Task: estimate the DD-PBE0 on HSE06 geometries result for a complex of a C-on-O substitution and a Si-on-Zr substitution in baddeleyite (ZrO2) (charge -1, spin 1/2, on the O site with 4 Zr at a mean 2.21 Å, about C1 symmetry, nucleus: Zr with 6 O at 2.04 to 2.30 Å and 1 C at 2.38 Å, 2.38 Å from the atom with the most spin) (remark: this charge is never the stable one; the isotropic part is numerically unsure by about 3 MHz; the isotropic part lacks core polarization).
Answer: a_iso(⁹¹Zr) -60.2 MHz